DFT results

HISS run on monoclinic HfO2 (P21/c), Te on O's site, on the O site with 4 Hf neighbours at a mean 2.20 Å, net spin 1 μB at charge +5 and 0 μB at charge +4, in a metastable form at charge +4 (remark: it has rearranged away from the named sites; one charge is never the lowest (negative U); an unsure charge correction; such values missed their lab check) finished: E(q = +5, Req of q = +4) − E(q = +5, Req of q = +5) = 0.97 eV, dimensionless Huang–Rhys coupling constant S for the defect relaxing in charge state +5 from its charge +4 geometry = 32, 1D effective phonon energy ħΩ, charge +5, +5/+4 CCD = 24 meV, E(q = +4, Req of q = +5) − E(q = +4, Req of q = +4) = 1.03 eV, dimensionless Huang–Rhys coupling constant S for the defect relaxing in charge state +4 from its charge +5 geometry = 34, 1D effective phonon energy ħΩ, charge +4, +5/+4 CCD = 24 meV